Calculated properties

Hf4AlC2Se (space group P-6m2) by SG4 -> formation energy -1.0 eV atom⁻¹
WTiO$_5$ (space group C2/c, No. 15) by r2SCAN (remark: doubtful: it includes the strain energy of another functional's geometry) -> formation energy -2.7 eV atom⁻¹
ordered CsPt$_2$Se$_{0.5}$S$_{2.5}$ (space group Cm, No. 8) by PBEsol -> formation energy -0.7 eV atom⁻¹
C26H12Cl4GaSe14 (space group P21/m) by HSE06+D3(BJ) (remark: doubtful: it includes the strain energy of another functional's geometry) -> formation energy 0.1 eV atom⁻¹
ordered In$_{0.75}$Ga$_{0.25}$Sb (space group I$\bar{4}$2m, No. 121) by PBEsol -> formation energy -0.1 eV atom⁻¹
Si$_2$HfVN$_4$ (space group R3m, No. 160) by PET-OMat-S (machine-learned potential) -> formation energy -0.7 eV atom⁻¹
ordered Ga$_{0.5}$Al$_{0.5}$As (space group Pmm2, No. 25) by PET-OMAD-S (machine-learned potential) -> formation energy -0.4 eV atom⁻¹
Co$_6$Rh$_3$IrRu$_4$ (space group Pm, No. 6) by PBEsol -> formation energy 0.1 eV atom⁻¹
SnAgNi$_4$ (space group C2/m, No. 12) by PBEsol -> formation energy 0.0 eV atom⁻¹
InCu$_3$SrS$_4$ (space group Ama2, No. 40) by SevenNet-l3i5 (machine-learned potential) -> formation energy -0.7 eV atom⁻¹
Mg2HgCdTe4 (space group P3m1) by HSE06 -> formation energy -0.7 eV atom⁻¹
In$_5$CuAu$_4$ (space group P3m1, No. 156) by PBEsol -> formation energy 0.0 eV atom⁻¹
Pb3SSeTe (space group P3m1, #156) by LDA (remark: doubtful: it includes the strain energy of another functional's geometry) -> formation energy -0.5 eV atom⁻¹
PdLaSb (space group P6$_3$/mmc, No. 194) by r2SCAN -> formation energy -1.3 eV atom⁻¹
HfTi4C4P (space group I4/mmm) by SCAN+rVV10 (remark: doubtful: it includes the strain energy of another functional's geometry) -> formation energy -0.8 eV atom⁻¹
SnHgCu$_2$SSe$_3$ (space group Amm2, No. 38) by vdW-DF2 -> formation energy -0.2 eV atom⁻¹